Relaxed structures from a DFT study of interstitial Zn near the interface of amorphous SiO2 on amorphous InGaZnO4 (model 2)

They can include metastable forms and reference structures, such as a clean host or a free molecule. Learned potentials proposed many of the starting structures, and made any amorphous part.

A periodic cell (Ga20In20O150Si35Zn21, charge +2), relaxed in r2SCAN:
246
Lattice="11 0 0 0 11 0 0 0 26.7144" pbc="T T T"
Zn 8.887 1.036 0.125
O 6.917 1.406 0.082
In 8.391 5.79 0.067
O 3.483 8.951 0.152
Zn 10.482 3.306 0.502
O 7.21 3.924 0.516
O 6.726 6.929 0.731
O 6.673 9.458 0.825
O 9.693 10.444 0.835
Zn 5.788 0.156 0.874
O 9.799 7.588 1.046
Ga 2.515 10.45 1.104
Zn 2.735 7.471 1.289
Zn 2.162 2.703 1.468
Zn 0.104 6.161 1.534
O 9.386 2.207 1.75
O 0.75 4.148 1.756
O 3.998 6.114 1.798
O 1.4 9.122 1.828
O 4.191 10.995 1.785
In 8.493 9.064 1.91
O 1.592 0.888 1.994
O 9.081 5.276 2.064
Zn 10.621 0.59 2.245
In 7.891 3.464 2.561
In 5.785 6.695 2.584
O 1.476 6.7 2.877
O 3.03 3.223 3.091
O 6.492 2.178 3.387
O 7.563 7.738 3.392
In 3 5.337 3.512
O 9.283 10.249 3.483
Ga 4.551 10.337 3.501
In 0.147 3.776 3.708
O 6.832 5.163 3.675
Ga 8.604 6.045 3.735
Ga 1.579 8.44 3.673
O 3.431 8.911 3.797
O 6.377 10.379 3.871
Zn 2.114 1.347 3.954
Zn 4.695 2.582 3.952
O 0.255 1.762 4.066
O 3.848 0.751 4.446
O 9.259 4.211 4.408
O 4.602 6.56 4.428
O 9.975 7.023 4.584
Ga 9.739 8.858 4.641
Ga 6.964 0.962 4.723
O 0.462 9.618 4.699
Zn 10.193 0.471 4.972
O 1.472 4.72 5.14
Zn 6.806 8.754 5.085
O 4.351 4.055 5.248
Ga 5.786 5.319 5.359
O 1.868 7.589 5.449
Ga 3.718 7.896 5.55
O 8.568 1.402 5.567
O 5.072 9.175 6.001
O 8.54 9.21 5.998
O 5.892 1.361 6.177
Ga 2.752 3.751 6.19
O 6.693 6.854 6.178
O 2.394 1.925 6.275
In 0.306 6.385 6.285
In 9.078 3.469 6.408
In 4.166 0.26 6.543
O 6.986 4.298 6.459
Zn 1.001 9.624 6.626
O 10.801 0.292 6.879
O 9.508 5.479 7.119
O 4.039 6.783 7.067
O 2.736 9.911 7.259
Ga 0.914 1.66 7.41
O 10.959 3.231 7.401
Ga 7.699 5.881 7.412
Zn 8.844 0.657 7.489
Zn 6.324 2.707 7.477
Zn 5.608 7.888 7.533
O 10.859 8.287 7.553
Ga 9.057 8.76 7.721
O 2.972 4.196 7.93
O 8.23 2.41 8.13
O 1.141 6.092 8.286
Ga 3.065 6.057 8.425
O 8.077 7.461 8.534
O 4.416 0.699 8.628
O 8.563 10.217 8.705
Zn 3.415 2.553 8.899
Zn 0.194 4.484 8.917
O 1.694 1.518 9.056
O 5.499 3.064 9.142
O 7.268 5.187 9.132
O 5.43 8.822 9.117
In 3.543 9.775 9.188
Ga 0.7 7.836 9.299
O 2.62 7.773 9.595
Ga 8.661 2.742 9.906
O 4.271 5.822 9.852
Ga 8.747 6.158 9.905
Ga 5.712 4.668 10.019
O 10.018 1.499 10.104
O 0.565 9.607 10.067
Zn 9.857 10.536 10.15
O 9.553 4.397 10.244
O 10.331 7.108 10.275
In 5.255 1.323 10.521
Ga 0.743 1.976 10.538
In 6.936 8.831 10.495
O 1.065 3.829 10.806
O 3.669 2.646 10.875
O 7.42 2.143 11.148
O 3.523 10.621 11.099
Ga 3.75 7.108 11.187
O 7.91 7.047 11.292
O 6.102 10.625 11.388
O 8.702 9.692 11.541
Ga 2.758 3.943 11.69
O 5.917 4.725 11.844
In 1.608 10.119 11.793
O 5.37 7.885 11.917
Zn 10.612 4.653 12.014
O 0.921 1.106 12.119
O 3.024 5.703 12.263
In 9.68 7.928 12.329
O 2.767 8.285 12.335
In 7.641 0.382 12.509
Zn 6.971 3.37 12.727
In 4.413 9.668 12.833
O 10.842 6.304 12.883
In 6.727 6.372 12.893
Zn 1.516 7.061 13.233
O 0.334 9.071 13.328
O 2.576 3.439 13.445
O 6.197 1.823 13.512
O 10.374 3.451 13.647
O 8.13 4.729 13.556
O 2.459 10.511 13.838
O 9.043 0.725 13.864
In 0.981 2.081 13.935
O 8.196 7.58 13.899
O 5.652 10.469 14.246
In 3.481 5.07 14.315
O 5.287 6.23 14.467
Si 1.16 9.86 14.528
Si 9.211 4.093 14.619
Si 5.638 0.992 14.804
O 0.197 0.079 15.037
O 2.2 6.511 15.117
Si 9.553 10.998 15.184
O 4.174 1.529 15.253
Si 8.195 8.121 15.426
O 8.982 9.516 15.369
O 8.319 3.029 15.454
O 4.047 8.251 15.67
O 1.67 2.481 15.767
O 9.884 5.026 15.774
Si 5.316 7.245 15.773
O 1.455 8.915 15.79
O 6.629 8.142 15.863
O 6.623 1.163 16.088
Si 2.542 7.77 16.105
Si 3.194 2.406 16.176
O 3.916 3.975 16.179
O 9.219 0.807 16.529
Si 8.01 1.871 16.535
O 8.927 7.26 16.556
O 5.099 6.223 17.009
Si 9.43 5.839 17.108
Si 4.66 4.741 17.468
O 3.199 1.937 17.705
O 2.552 7.511 17.681
O 5.926 3.893 17.915
O 8.24 5.086 17.903
O 8.002 2.443 18.038
O 10.598 6.134 18.183
O 0.769 0.749 18.401
Si 7.422 3.853 18.541
O 3.603 4.819 18.658
Si 2.025 1.751 18.798
O 9.876 9.741 19.227
O 1.379 3.162 19.257
Si 2.571 7.902 19.253
Si 10.853 0.027 19.543
O 2.99 9.437 19.52
Si 10.856 6.524 19.741
O 1.122 7.516 19.831
O 2.881 1.073 19.999
O 3.636 7.012 20.062
O 7.419 3.897 20.15
Si 3.769 5.417 20.165
O 9.898 1.111 20.307
O 9.662 7.395 20.428
O 0.108 5.123 20.538
Si 9.265 8.961 20.559
O 0.938 10.507 20.646
Si 2.537 10.601 20.56
Si 1.237 3.96 20.657
O 5.234 5.174 20.718
O 7.665 9.019 20.904
O 2.634 4.695 21.05
Si 6.479 4.412 21.361
Si 9.338 0.565 21.734
O 7.713 0.515 21.817
O 0.951 2.83 21.782
O 9.772 9.956 21.799
O 3.156 10.501 22.026
O 5.882 3.162 22.197
Si 7.2 9.985 22.15
O 7.252 5.452 22.295
O 5.611 9.814 22.291
O 9.968 1.478 22.909
Si 4.395 10.569 23.026
Si 0.398 2.204 23.145
O 8.775 7.38 23.346
O 4.939 1.031 23.441
O 9.537 4.939 23.413
Si 8.199 5.869 23.52
Si 5.331 2.58 23.571
O 7.817 9.733 23.647
O 1.325 1.138 23.975
O 3.946 3.294 24.112
O 0.392 3.397 24.233
O 0.87 5.937 24.303
Si 8.84 8.669 24.317
O 3.872 9.885 24.396
Si 10.708 4.818 24.482
O 6.46 2.862 24.72
O 3.085 7.328 24.783
O 10.301 9.127 24.763
O 7.506 5.678 24.943
Si 3.926 8.599 25.348
Si 2.023 6.267 25.378
O 5.487 8.171 25.392
Si 1.164 1.16 25.591
Si 3.451 3.439 25.63
O 8.099 8.267 25.743
O 2.766 4.881 25.866
O 10.183 4.84 26.047
O 10.729 1.669 26.155
O 2.33 2.301 26.168
O 1.531 10.708 26.217
Si 6.341 2.897 26.334
Si 6.661 8.221 26.454
O 4.719 3.105 26.631
O 1.31 6.963 26.676
In 0.043 8.973 26.663

A periodic cell (Ga20In20O150Si35Zn21, charge +1, net moment 1 μB), relaxed in r2SCAN:
246
Lattice="11 0 0 0 11 0 0 0 26.7144" pbc="T T T"
Zn 8.881 1.031 0.127
O 6.906 1.401 0.069
In 8.389 5.791 0.077
O 3.474 8.957 0.141
Zn 10.48 3.302 0.509
O 7.206 3.922 0.513
O 6.715 6.93 0.722
O 6.667 9.463 0.817
O 9.689 10.437 0.826
Zn 5.789 0.165 0.904
O 9.781 7.578 1.022
Ga 2.504 10.457 1.098
Zn 2.722 7.485 1.298
Zn 2.145 2.707 1.472
Zn 0.086 6.162 1.557
O 9.374 2.197 1.736
O 0.748 4.151 1.753
O 3.983 6.123 1.788
O 1.391 9.123 1.816
O 4.178 10.995 1.786
In 8.484 9.06 1.914
O 1.576 0.891 1.979
O 9.077 5.274 2.066
Zn 10.601 0.588 2.263
In 7.891 3.457 2.572
In 5.768 6.699 2.587
O 1.459 6.71 2.888
O 3.048 3.215 3.083
O 6.494 2.148 3.375
O 7.552 7.731 3.393
In 2.984 5.327 3.494
Ga 4.54 10.323 3.501
O 9.265 10.263 3.479
In 0.145 3.794 3.728
O 6.814 5.156 3.67
Ga 8.592 6.04 3.744
Ga 1.565 8.45 3.676
O 3.425 8.891 3.779
Zn 2.113 1.351 3.939
Zn 4.704 2.57 3.948
O 6.368 10.361 3.864
O 0.255 1.767 4.061
O 3.838 0.741 4.444
O 9.236 4.208 4.412
O 4.577 6.528 4.438
O 9.959 7.026 4.601
Ga 9.721 8.865 4.637
Ga 6.971 0.938 4.718
O 0.446 9.636 4.69
Zn 10.212 0.477 4.988
Zn 6.793 8.742 5.085
O 1.494 4.729 5.158
O 4.378 4.007 5.281
Ga 5.784 5.297 5.358
O 1.85 7.628 5.471
Ga 3.708 7.876 5.544
O 8.572 1.39 5.571
O 5.052 9.162 5.997
O 8.526 9.217 6.004
O 5.906 1.326 6.185
Ga 2.764 3.742 6.201
O 6.683 6.842 6.187
O 2.402 1.914 6.301
In 0.302 6.379 6.287
In 9.081 3.457 6.413
In 4.154 0.262 6.54
O 6.99 4.289 6.47
Zn 1.004 9.596 6.613
O 10.796 0.276 6.901
O 4.023 6.781 7.078
O 9.51 5.464 7.166
O 2.719 9.932 7.28
Ga 0.917 1.64 7.426
O 10.958 3.21 7.419
Ga 7.692 5.869 7.42
Zn 8.824 0.639 7.479
Zn 6.318 2.694 7.47
Zn 5.593 7.885 7.532
O 10.853 8.286 7.572
Ga 9.052 8.757 7.72
O 2.965 4.186 7.948
O 8.225 2.395 8.139
O 1.142 6.098 8.306
Ga 3.061 6.043 8.434
O 8.073 7.462 8.546
O 4.419 0.699 8.635
O 8.547 10.207 8.722
Zn 3.412 2.542 8.905
Zn 0.176 4.491 8.9
O 1.692 1.504 9.08
O 5.505 3.059 9.146
O 7.265 5.187 9.15
O 5.427 8.82 9.12
In 3.542 9.778 9.191
Ga 0.702 7.833 9.306
O 2.625 7.777 9.617
Ga 8.66 2.747 9.903
O 4.267 5.815 9.864
Ga 8.751 6.159 9.905
Ga 5.707 4.661 10.025
O 10.008 1.5 10.141
O 0.57 9.602 10.087
Zn 9.871 10.536 10.134
O 9.553 4.398 10.256
O 10.337 7.105 10.294
In 5.26 1.319 10.518
Ga 0.736 1.984 10.549
In 6.96 8.841 10.467
O 1.066 3.832 10.826
O 3.679 2.651 10.886
O 3.534 10.629 11.107
O 7.422 2.154 11.156
Ga 3.749 7.118 11.183
O 7.918 7.054 11.296
O 6.118 10.624 11.398
O 8.72 9.698 11.545
Ga 2.762 3.949 11.691
In 1.619 10.127 11.803
O 5.907 4.728 11.858
O 5.375 7.885 11.914
Zn 10.618 4.666 12.011
O 0.924 1.111 12.131
O 3.018 5.714 12.267
In 9.688 7.931 12.326
O 2.777 8.295 12.353
In 7.678 0.399 12.482
Zn 6.962 3.372 12.732
In 4.438 9.673 12.82
O 10.841 6.306 12.908
In 6.727 6.383 12.885
Zn 1.517 7.071 13.229
O 0.34 9.074 13.345
O 6.219 1.81 13.52
O 2.589 3.448 13.453
O 8.121 4.73 13.574
O 10.373 3.452 13.653
O 9.041 0.724 13.884
In 0.99 2.091 13.936
O 8.198 7.585 13.906
O 2.462 10.526 13.851
In 3.492 5.088 14.303
O 5.634 10.459 14.274
O 5.295 6.245 14.477
Si 1.167 9.868 14.539
Si 9.21 4.091 14.623
Si 5.646 0.985 14.807
O 0.202 0.082 15.057
O 2.208 6.519 15.123
O 4.187 1.547 15.249
Si 9.56 10.996 15.197
Si 8.2 8.122 15.431
O 8.995 9.513 15.391
O 8.325 3.028 15.469
O 4.054 8.258 15.695
O 1.676 2.488 15.773
O 9.888 5.022 15.781
Si 5.324 7.256 15.783
O 1.464 8.925 15.805
O 6.637 8.152 15.879
O 6.624 1.159 16.099
Si 2.546 7.775 16.111
Si 3.204 2.42 16.168
O 3.922 3.989 16.178
O 9.22 0.803 16.545
Si 8.011 1.866 16.542
O 8.923 7.254 16.563
O 5.115 6.231 17.02
Si 9.435 5.836 17.11
Si 4.667 4.749 17.467
O 3.211 1.946 17.699
O 2.548 7.503 17.687
O 5.93 3.897 17.918
O 8.253 5.08 17.917
O 7.999 2.437 18.047
O 10.607 6.136 18.181
O 0.777 0.752 18.387
Si 7.425 3.851 18.546
O 3.608 4.824 18.657
Si 2.031 1.756 18.784
O 1.383 3.166 19.244
O 9.884 9.74 19.211
Si 2.573 7.901 19.255
Si 10.858 0.029 19.527
O 2.994 9.436 19.515
Si 10.859 6.524 19.739
O 1.125 7.516 19.84
O 2.886 1.075 19.985
O 3.638 7.013 20.067
O 7.418 3.893 20.155
Si 3.771 5.417 20.164
O 9.9 1.113 20.286
O 9.663 7.398 20.418
O 0.108 5.12 20.532
Si 9.268 8.965 20.546
Si 1.238 3.957 20.649
O 0.941 10.512 20.632
Si 2.541 10.606 20.55
O 5.234 5.173 20.719
O 7.667 9.024 20.884
O 2.632 4.694 21.044
Si 6.477 4.409 21.366
Si 9.337 0.571 21.714
O 7.712 0.519 21.788
O 0.953 2.818 21.763
O 9.775 9.963 21.779
O 3.159 10.508 22.014
Si 7.2 9.991 22.133
O 5.878 3.157 22.194
O 7.247 5.451 22.296
O 5.611 9.818 22.27
O 9.963 1.486 22.887
Si 4.397 10.567 23.019
Si 0.397 2.204 23.134
O 8.757 7.39 23.329
O 4.943 1.028 23.433
O 9.539 4.952 23.399
Si 8.198 5.875 23.521
Si 5.329 2.578 23.573
O 7.822 9.747 23.625
O 1.318 1.137 23.962
O 3.941 3.288 24.103
O 0.393 3.406 24.205
O 0.864 5.941 24.302
Si 8.831 8.675 24.31
O 3.868 9.875 24.377
Si 10.703 4.821 24.478
O 6.459 2.865 24.715
O 10.297 9.121 24.75
O 3.078 7.328 24.775
O 7.511 5.682 24.943
Si 3.92 8.597 25.344
Si 2.016 6.269 25.38
O 5.481 8.172 25.383
Si 1.157 1.16 25.582
Si 3.444 3.437 25.625
O 8.082 8.281 25.726
O 2.763 4.88 25.851
O 10.171 4.826 26.034
O 10.72 1.674 26.129
O 2.324 2.3 26.151
O 1.527 10.708 26.2
Si 6.338 2.895 26.334
Si 6.652 8.225 26.452
O 4.715 3.105 26.62
O 1.305 6.963 26.675
In 0.033 8.971 26.659

A periodic cell (Ga20In20O150Si35Zn21, charge +2), relaxed in HSE06:
246
Lattice="11 0 0 0 11 0 0 0 26.7144" pbc="T T T"
In 8.356 5.731 0.046
Zn 8.882 1.027 0.113
O 6.899 1.377 0.071
O 3.49 8.961 0.12
Zn 10.477 3.312 0.505
O 7.199 3.887 0.511
O 6.737 6.904 0.721
O 6.704 9.426 0.821
O 9.702 10.444 0.829
Zn 5.785 0.101 0.85
O 9.831 7.612 1.06
Ga 2.523 10.456 1.096
Zn 2.751 7.486 1.272
Zn 2.168 2.723 1.471
Zn 0.119 6.171 1.519
O 9.367 2.203 1.73
O 0.735 4.145 1.772
O 4.018 6.143 1.812
O 1.428 9.124 1.821
O 4.2 10.967 1.791
In 8.52 9.055 1.906
O 1.612 0.901 1.984
O 9.053 5.274 2.037
Zn 10.632 0.608 2.219
In 7.901 3.459 2.563
In 5.807 6.687 2.583
O 1.494 6.705 2.87
O 3.038 3.256 3.093
O 6.502 2.204 3.415
O 7.565 7.737 3.376
In 3.011 5.36 3.506
O 9.299 10.229 3.477
Ga 4.552 10.345 3.518
In 0.174 3.779 3.729
O 6.847 5.17 3.677
Ga 8.616 6.046 3.714
Ga 1.596 8.438 3.672
O 3.439 8.917 3.813
Zn 2.119 1.349 3.943
O 6.372 10.397 3.895
O 0.258 1.763 4.044
Zn 4.694 2.596 3.959
O 9.277 4.206 4.384
O 4.608 6.554 4.429
O 3.85 0.76 4.458
O 9.981 7.016 4.569
Ga 9.755 8.848 4.637
Ga 6.955 0.978 4.741
O 0.474 9.602 4.696
Zn 10.186 0.48 4.959
O 1.487 4.728 5.138
Zn 6.814 8.761 5.088
O 4.372 4.061 5.265
Ga 5.804 5.322 5.354
O 1.878 7.58 5.446
O 8.568 1.416 5.565
Ga 3.729 7.89 5.55
O 5.071 9.178 6.007
O 8.557 9.193 5.988
O 5.893 1.357 6.202
Ga 2.77 3.772 6.192
O 6.683 6.85 6.188
O 2.401 1.952 6.282
In 0.316 6.402 6.288
In 9.079 3.483 6.393
O 7.008 4.304 6.455
In 4.171 0.268 6.559
Zn 1.009 9.641 6.627
O 10.82 0.317 6.857
O 9.518 5.487 7.085
O 4.026 6.811 7.087
O 2.739 9.945 7.283
Ga 0.92 1.686 7.404
O 10.944 3.239 7.391
Ga 7.713 5.889 7.405
Zn 8.868 0.681 7.485
Zn 6.339 2.724 7.486
Zn 5.605 7.899 7.542
O 10.872 8.3 7.558
Ga 9.067 8.766 7.715
O 2.974 4.218 7.93
O 8.245 2.428 8.133
O 1.134 6.103 8.29
Ga 3.057 6.073 8.435
O 8.097 7.458 8.513
O 4.405 0.711 8.646
O 8.59 10.232 8.677
Zn 3.4 2.575 8.916
Zn 0.172 4.499 8.906
O 1.671 1.56 9.06
O 5.501 3.081 9.148
O 7.254 5.216 9.125
O 5.439 8.84 9.128
In 3.553 9.778 9.198
Ga 0.689 7.848 9.312
O 2.607 7.785 9.608
Ga 8.659 2.752 9.91
O 4.261 5.839 9.864
Ga 8.726 6.182 9.907
Ga 5.705 4.688 10.018
O 10.003 1.506 10.138
O 0.541 9.607 10.099
O 9.538 4.414 10.236
Zn 9.833 10.536 10.155
O 10.31 7.125 10.277
In 5.254 1.345 10.51
Ga 0.727 1.982 10.554
In 6.885 8.839 10.552
O 1.053 3.829 10.831
O 3.684 2.669 10.888
O 3.498 10.601 11.104
O 7.416 2.155 11.152
Ga 3.727 7.111 11.205
O 7.885 7.061 11.297
O 6.081 10.66 11.394
O 8.662 9.695 11.543
Ga 2.744 3.941 11.709
O 5.933 4.746 11.839
In 1.591 10.122 11.804
O 5.346 7.898 11.937
Zn 10.597 4.661 12.02
O 0.93 1.117 12.133
O 3.02 5.699 12.277
In 9.655 7.94 12.327
O 2.748 8.285 12.348
In 7.626 0.404 12.502
Zn 6.949 3.377 12.735
In 4.377 9.677 12.841
O 10.817 6.325 12.867
In 6.717 6.375 12.906
Zn 1.487 7.074 13.252
O 0.317 9.074 13.334
O 6.201 1.818 13.524
O 2.563 3.456 13.465
O 8.108 4.718 13.597
O 10.355 3.443 13.652
O 2.436 10.508 13.841
O 9.003 0.67 13.884
In 0.973 2.095 13.943
O 8.178 7.582 13.901
O 5.604 10.473 14.246
In 3.464 5.083 14.327
O 5.273 6.232 14.474
Si 1.14 9.861 14.533
Si 9.198 4.073 14.636
Si 5.624 0.988 14.806
O 0.176 0.074 15.044
O 2.19 6.52 15.12
Si 9.537 10.965 15.201
O 4.172 1.551 15.251
Si 8.183 8.1 15.435
O 9.003 9.473 15.402
O 8.329 2.997 15.473
O 4.038 8.247 15.679
O 1.667 2.47 15.769
O 9.885 4.998 15.786
Si 5.306 7.245 15.779
O 1.449 8.916 15.791
O 6.617 8.142 15.863
O 6.608 1.144 16.089
Si 2.534 7.775 16.108
Si 3.189 2.413 16.178
O 3.898 3.985 16.186
O 9.193 0.767 16.545
Si 7.995 1.839 16.544
O 8.881 7.209 16.556
O 5.093 6.223 17.011
Si 9.429 5.811 17.116
Si 4.66 4.741 17.469
O 3.201 1.94 17.703
O 2.543 7.506 17.678
O 5.934 3.896 17.888
O 8.269 5.041 17.929
O 7.974 2.407 18.046
O 10.599 6.14 18.174
O 0.782 0.751 18.401
Si 7.415 3.826 18.54
O 3.624 4.813 18.673
Si 2.036 1.748 18.8
Si 2.575 7.896 19.247
O 9.893 9.744 19.213
O 1.395 3.155 19.268
Si 10.867 0.025 19.539
O 2.994 9.429 19.504
Si 10.861 6.521 19.731
O 1.132 7.503 19.828
O 2.898 1.061 19.988
O 7.389 3.872 20.145
O 3.644 7.013 20.055
Si 3.774 5.421 20.174
O 9.911 1.107 20.297
O 9.675 7.401 20.414
O 0.109 5.119 20.521
Si 9.279 8.964 20.54
Si 2.55 10.591 20.545
O 0.952 10.505 20.637
Si 1.241 3.964 20.658
O 5.227 5.181 20.748
O 7.682 9.021 20.881
O 2.629 4.708 21.05
Si 6.474 4.403 21.362
Si 9.35 0.561 21.72
O 7.729 0.508 21.805
O 0.954 2.846 21.79
O 9.783 9.956 21.779
O 3.177 10.481 22.004
Si 7.224 9.978 22.134
O 5.884 3.155 22.201
O 7.272 5.437 22.277
O 5.637 9.808 22.271
O 9.976 1.475 22.894
Si 4.416 10.552 23.001
Si 0.397 2.207 23.143
O 8.775 7.37 23.333
O 4.943 1.016 23.421
O 9.547 4.944 23.411
Si 8.205 5.861 23.506
Si 5.331 2.561 23.564
O 7.84 9.723 23.628
O 1.321 1.145 23.976
O 3.948 3.272 24.103
O 0.375 3.391 24.238
O 0.883 5.922 24.302
Si 8.849 8.653 24.307
O 3.899 9.861 24.365
Si 10.71 4.819 24.483
O 6.454 2.835 24.717
O 3.101 7.318 24.767
O 10.307 9.1 24.764
O 7.502 5.664 24.92
Si 3.941 8.588 25.329
Si 2.04 6.262 25.366
O 5.498 8.157 25.398
Si 1.165 1.171 25.59
Si 3.456 3.433 25.616
O 8.107 8.247 25.727
O 2.791 4.88 25.849
O 10.176 4.847 26.042
O 10.735 1.674 26.159
O 2.327 2.314 26.162
O 1.534 10.722 26.215
Si 6.33 2.864 26.328
Si 6.679 8.195 26.448
O 4.715 3.089 26.621
O 1.333 6.958 26.662
In 0.046 8.98 26.659

A periodic cell (Ga20In20O150Si35Zn21, charge +1, net moment 1 μB), relaxed in HSE06:
246
Lattice="11 0 0 0 11 0 0 0 26.7144" pbc="T T T"
Zn 8.878 1.021 0.111
O 6.89 1.377 0.055
In 8.365 5.744 0.062
O 3.478 8.966 0.108
Zn 10.475 3.305 0.511
O 7.197 3.89 0.506
O 6.728 6.909 0.713
O 6.692 9.433 0.813
O 9.695 10.433 0.816
Zn 5.785 0.115 0.874
O 9.804 7.591 1.023
Ga 2.511 10.463 1.084
Zn 2.736 7.499 1.28
Zn 2.153 2.731 1.469
Zn 0.101 6.168 1.543
O 9.358 2.189 1.714
O 0.734 4.146 1.767
O 4.002 6.152 1.802
O 1.412 9.129 1.805
O 4.186 10.968 1.787
In 8.509 9.046 1.905
O 1.593 0.905 1.96
O 9.053 5.27 2.043
Zn 10.608 0.6 2.238
In 7.902 3.448 2.571
In 5.789 6.688 2.587
O 1.474 6.72 2.879
O 3.062 3.247 3.079
O 6.508 2.172 3.404
O 7.553 7.727 3.378
In 2.99 5.35 3.487
O 9.281 10.236 3.467
Ga 4.542 10.332 3.515
In 0.17 3.794 3.75
O 6.827 5.16 3.671
Ga 8.602 6.037 3.725
Ga 1.583 8.453 3.673
O 3.435 8.896 3.789
Zn 2.122 1.354 3.909
O 6.362 10.377 3.885
O 0.263 1.765 4.041
Zn 4.706 2.584 3.953
O 9.25 4.2 4.39
O 4.581 6.518 4.441
O 3.838 0.749 4.453
O 9.962 7.016 4.595
Ga 9.735 8.853 4.632
Ga 6.963 0.95 4.736
O 0.454 9.621 4.688
Zn 10.214 0.48 4.978
Zn 6.8 8.749 5.085
O 1.518 4.737 5.159
O 4.409 4.004 5.305
Ga 5.804 5.295 5.355
O 1.862 7.628 5.466
Ga 3.721 7.869 5.545
O 8.573 1.392 5.569
O 5.053 9.161 6.002
O 8.541 9.199 5.995
O 5.907 1.318 6.21
Ga 2.79 3.759 6.204
O 6.678 6.83 6.199
O 2.423 1.936 6.326
In 0.319 6.395 6.283
In 9.078 3.46 6.391
O 7.018 4.29 6.468
In 4.151 0.278 6.555
Zn 1.015 9.607 6.615
O 10.82 0.294 6.884
O 4.009 6.81 7.101
O 9.529 5.458 7.161
O 2.724 9.963 7.303
Ga 0.928 1.658 7.424
O 10.94 3.204 7.395
Ga 7.709 5.87 7.418
Zn 8.851 0.659 7.478
Zn 6.332 2.706 7.479
Zn 5.592 7.892 7.538
O 10.865 8.297 7.579
Ga 9.062 8.761 7.715
O 2.978 4.207 7.948
O 8.239 2.407 8.143
O 1.135 6.108 8.308
Ga 3.052 6.054 8.445
O 8.091 7.457 8.525
O 4.407 0.711 8.655
O 8.574 10.219 8.697
Zn 0.093 4.528 8.841
Zn 3.394 2.563 8.924
O 1.667 1.545 9.092
O 7.245 5.216 9.148
O 5.438 8.837 9.129
O 5.51 3.072 9.155
In 3.554 9.779 9.199
Ga 0.69 7.843 9.319
O 2.61 7.789 9.633
Ga 8.655 2.753 9.909
O 4.255 5.831 9.878
Ga 8.725 6.184 9.91
Ga 5.696 4.678 10.027
O 0.542 9.597 10.125
Zn 9.847 10.538 10.143
O 9.992 1.506 10.178
O 9.537 4.413 10.242
O 10.314 7.118 10.296
In 5.257 1.34 10.509
In 6.909 8.85 10.524
Ga 0.717 1.999 10.569
O 3.699 2.679 10.901
O 1.056 3.83 10.872
O 3.51 10.608 11.111
O 7.417 2.164 11.164
Ga 3.725 7.121 11.203
O 7.892 7.071 11.305
O 6.095 10.658 11.405
O 8.678 9.701 11.548
Ga 2.748 3.946 11.717
In 1.603 10.133 11.813
O 5.923 4.749 11.856
O 5.352 7.899 11.933
Zn 10.611 4.678 12.014
O 0.933 1.121 12.147
O 3.015 5.711 12.286
In 9.665 7.945 12.324
O 2.76 8.296 12.368
In 7.661 0.418 12.479
Zn 6.942 3.379 12.742
In 4.402 9.683 12.827
O 10.817 6.329 12.894
In 6.716 6.388 12.899
Zn 1.49 7.086 13.251
O 0.325 9.077 13.351
O 6.222 1.806 13.534
O 2.588 3.461 13.481
O 8.1 4.721 13.613
O 10.357 3.447 13.659
O 9 0.671 13.904
In 0.984 2.11 13.942
O 8.18 7.589 13.909
O 2.44 10.524 13.854
In 3.475 5.104 14.32
O 5.589 10.465 14.273
O 5.282 6.248 14.485
Si 1.149 9.871 14.543
Si 9.199 4.074 14.638
Si 5.633 0.983 14.81
O 0.18 0.078 15.061
O 2.199 6.53 15.13
Si 9.544 10.966 15.214
O 4.186 1.568 15.251
Si 8.19 8.103 15.44
O 9.013 9.473 15.422
O 8.335 2.998 15.485
O 4.048 8.256 15.707
O 1.673 2.476 15.775
O 9.889 4.996 15.793
Si 5.316 7.256 15.792
O 1.461 8.93 15.806
O 6.627 8.151 15.883
O 6.611 1.141 16.101
Si 2.54 7.783 16.117
Si 3.198 2.427 16.171
O 3.904 4 16.187
Si 7.998 1.839 16.549
O 9.196 0.767 16.56
O 8.887 7.209 16.562
O 5.109 6.23 17.024
Si 9.433 5.811 17.117
Si 4.666 4.748 17.47
O 3.212 1.951 17.698
O 2.542 7.504 17.688
O 5.936 3.9 17.896
O 8.274 5.043 17.936
O 7.975 2.408 18.053
O 10.606 6.139 18.174
O 0.79 0.755 18.389
Si 7.418 3.828 18.545
O 3.627 4.821 18.673
Si 2.041 1.756 18.786
O 9.903 9.743 19.198
O 1.397 3.161 19.254
Si 2.577 7.897 19.254
Si 10.872 0.029 19.523
O 2.996 9.431 19.506
Si 10.864 6.522 19.73
O 1.133 7.505 19.837
O 2.902 1.067 19.975
O 7.392 3.877 20.149
O 3.644 7.015 20.064
Si 3.774 5.422 20.175
O 9.91 1.11 20.274
O 9.674 7.403 20.403
O 0.109 5.118 20.518
Si 9.281 8.968 20.525
Si 2.553 10.601 20.539
Si 1.241 3.961 20.649
O 0.955 10.515 20.627
O 5.226 5.179 20.75
O 7.683 9.028 20.858
O 2.627 4.706 21.046
Si 6.473 4.4 21.368
Si 9.347 0.568 21.699
O 7.726 0.513 21.773
O 0.954 2.833 21.768
O 9.784 9.964 21.758
O 3.18 10.5 21.996
Si 7.222 9.985 22.113
O 5.881 3.146 22.193
O 5.635 9.812 22.247
O 7.261 5.434 22.286
O 9.969 1.484 22.87
Si 4.42 10.553 22.996
Si 0.394 2.208 23.129
O 8.752 7.381 23.317
O 4.958 1.011 23.422
O 9.546 4.958 23.397
Si 8.201 5.868 23.511
Si 5.333 2.56 23.566
O 7.843 9.74 23.603
O 1.313 1.144 23.958
O 3.945 3.267 24.09
O 0.377 3.4 24.206
O 0.875 5.926 24.299
Si 8.837 8.662 24.297
O 3.896 9.851 24.347
Si 10.704 4.821 24.477
O 6.456 2.847 24.71
O 10.3 9.095 24.747
O 3.09 7.319 24.755
O 7.512 5.674 24.927
Si 3.932 8.585 25.324
Si 2.031 6.264 25.366
O 5.487 8.153 25.389
Si 1.158 1.171 25.577
Si 3.45 3.43 25.607
O 8.085 8.271 25.708
O 2.788 4.88 25.831
O 10.166 4.83 26.028
O 10.725 1.679 26.128
O 2.323 2.312 26.14
O 1.53 10.721 26.192
Si 6.331 2.869 26.325
Si 6.666 8.201 26.445
O 4.712 3.092 26.605
O 1.327 6.957 26.66
In 0.034 8.975 26.652
